Simulation summary

Formula  Space group  System  Theory  Remark  Substitutional energy [eV]
C14 YOs2  No. 194  Gd dopant on an Y site (Gd(Y)), 1 of 12 replaced  MACE-MPA-0 (machine-learned potential)  -  0.14
InB2N3  No. 156  Sn dopant on an In site (Sn(In)) (site 2 of 2), 1 of 8 replaced  MACE-MPA-0 (machine-learned potential)  -  0.14
ordered CoNiSi3.5Ge0.5  No. 42  As dopant on a Si site (As(Si)) (site 1 of 5), 1 of 14 replaced  DFT (r2SCAN)  -  0.98
ordered Sc0.6In0.4N  No. 12  Ca dopant on a Sc site (Ca(Sc)) (site 1 of 2), 1 of 9 replaced  DFT-PBEsol  -  2.94
ordered WSe0.5Te1.5  No. 156  Sb dopant on a Te site (Sb(Te)) (site 3 of 3), 1 of 12 replaced  DFT (LDA)  doubtful: it includes the strain energy of another functional's geometry  1.09
Ti-Ta-Al compound TiTaAl4  No. 38  Fe dopant on an Al site (Fe(Al)) (site 3 of 4), 1 of 24 replaced  DFT-PBE  -  0.04
scandium gallium nitride Sc2GaN3  No. 139  Cd dopant on a Ga site (Cd(Ga)), 1 of 5 replaced  DFT-PBEsol  -  2.03
magnesium beryllium cadmium telluride Mg2BeCd2Te5  No. 8  S dopant on a Te site (S(Te)) (site 3 of 5), 1 of 15 replaced  LAK  doubtful: it includes the strain energy of another functional's geometry  -1.09
ordered Sn0.25Si0.25Ge0.5  No. 160  Al dopant on a Si site (Al(Si)), 1 of 7 replaced  PET-MAD-S 1.6 (machine-learned potential)  -  -0.43
hafnium molybdenum carbide HfMoC  No. 157  Si dopant on a C site (Si(C)) (site 1 of 2), 1 of 9 replaced  vdW-DF  doubtful: it includes the strain energy of another functional's geometry  2.62
ordered Cd0.5Hg0.5S0.5Se0.5  No. 160  Zn dopant on a Cd site (Zn(Cd)), 1 of 7 replaced  DFT-PBEsol  -  -0.27
GeSi5  No. 2  P dopant on a Ge site (P(Ge)), 1 of 4 replaced  PET-OMat-S (machine-learned potential)  -  0.13
Zn3SSe2  P3m1  Br substituting for Se (site 1 of 2), 1 in 8  DFT (LDA)  doubtful: it includes the strain energy of another functional's geometry  1.31
cinnabar CdTe  P3121  Sb substituting for Te, 1 in 12  PBE+D3(BJ)  doubtful  1.51
K$_2$NaCl$_3$  #164  K-site Rb, 1 in 8  DFT-PBEsol  -  0.09
BiSbSeTe2  No. 8  As dopant on a Se site (As(Se)) (3-fold site), 1 of 6 replaced  r²SCAN+D3(BJ)  doubtful  1.02